Simulation summary

Within r2SCAN+rVV10, wurtzite ZnO:Sn with 4.17% cation-site substitution and 4.17% of cation sites vacant for charge compensation (0 GPa, Zn44Sn2O48 quasirandom supercell, single configuration, one polar domain) (remark: this method missed its lab check) is found to have a 33 component of the piezoelectric strain tensor d of 21.1 pm/V, a 31 component of the piezoelectric strain tensor d of -8.5 pm/V, a 15 component of the piezoelectric strain tensor d of -12.6 pm/V and an effective piezoelectric coefficient d33,f of a clamped film along c of 10.87 pm/V.